Computed values

ZrMoMn$_4$ (F$\bar{4}$3m) by r2SCAN meta-GGA → imaginary part of the interband dielectric function at 0.5 eV 63, imaginary part of the interband dielectric function at 0.75 eV 49, imaginary part of the interband dielectric function at 1 eV 39, imaginary part of the interband dielectric function at 1.25 eV 40, imaginary part of the interband dielectric function at 1.5 eV 31, imaginary part of the interband dielectric function at 2 eV 25
Ti2RhGa2 (P4/mbm) by r2SCAN meta-GGA → imaginary part of the interband dielectric function at 0.5 eV 35, imaginary part of the interband dielectric function at 0.75 eV 31, imaginary part of the interband dielectric function at 1 eV 37, imaginary part of the interband dielectric function at 1.25 eV 31, imaginary part of the interband dielectric function at 1.5 eV 25, imaginary part of the interband dielectric function at 2 eV 29
CrMn2Fe (P4/mmm) by r2SCAN meta-GGA → imaginary part of the interband dielectric function at 3 eV 23, imaginary part of the interband dielectric function at 5 eV 8.9
La$_8$Al$_2$Sn (Immm) by r2SCAN meta-GGA → imaginary part of the interband dielectric function at 0.5 eV 93, imaginary part of the interband dielectric function at 0.75 eV 59, imaginary part of the interband dielectric function at 1 eV 43, imaginary part of the interband dielectric function at 1.25 eV 39, imaginary part of the interband dielectric function at 1.5 eV 34, imaginary part of the interband dielectric function at 2 eV 21
ScZrAg2 (P4mm) by r2SCAN meta-GGA → imaginary part of the interband dielectric function at 3 eV 11, imaginary part of the interband dielectric function at 5 eV 5.6
Mo$_4$Fe$_3$ (P6/mmm) by r2SCAN meta-GGA → imaginary part of the interband dielectric function at 0.5 eV 160, imaginary part of the interband dielectric function at 0.75 eV 108, imaginary part of the interband dielectric function at 1 eV 74, imaginary part of the interband dielectric function at 1.25 eV 57, imaginary part of the interband dielectric function at 1.5 eV 47, imaginary part of the interband dielectric function at 2 eV 31
Sr2IrInN (P4/mmm) by r2SCAN meta-GGA → imaginary part of the interband dielectric function at 0.5 eV 47, imaginary part of the interband dielectric function at 0.75 eV 38, imaginary part of the interband dielectric function at 1 eV 31, imaginary part of the interband dielectric function at 1.25 eV 25, imaginary part of the interband dielectric function at 1.5 eV 19, imaginary part of the interband dielectric function at 2 eV 7.2
Y$_2$Mg$_5$ (Ibam) by r2SCAN meta-GGA → imaginary part of the interband dielectric function at 0.5 eV 114, imaginary part of the interband dielectric function at 0.75 eV 48, imaginary part of the interband dielectric function at 1 eV 33, imaginary part of the interband dielectric function at 1.25 eV 25, imaginary part of the interband dielectric function at 1.5 eV 18, imaginary part of the interband dielectric function at 2 eV 11
FeNiIr$_2$ (I$\bar{4}$m2) by r2SCAN meta-GGA → imaginary part of the interband dielectric function at 3 eV 22, imaginary part of the interband dielectric function at 5 eV 6.6
Mn2C (Pnnm) by r2SCAN meta-GGA → imaginary part of the interband dielectric function at 3 eV 14, imaginary part of the interband dielectric function at 5 eV 7.3
Sc3Hg4Cd (R-3m) by r2SCAN meta-GGA → imaginary part of the interband dielectric function at 0.5 eV 100, imaginary part of the interband dielectric function at 0.75 eV 48, imaginary part of the interband dielectric function at 1 eV 30, imaginary part of the interband dielectric function at 1.25 eV 24, imaginary part of the interband dielectric function at 1.5 eV 25, imaginary part of the interband dielectric function at 2 eV 19
Cu6Sn5 (C2/c) by r2SCAN meta-GGA → imaginary part of the interband dielectric function at 3 eV 8.8, imaginary part of the interband dielectric function at 5 eV 6.1